Simulation summary

Within PET-MAD-S 1.6 (machine-learned potential), HfSi (Cmcm) is found to have a formation energy of -0.5 eV atom⁻¹. In the lab, HfSi (Pnma) shows a formation enthalpy of -34 kcal/mol (298 K, listed as formation energy).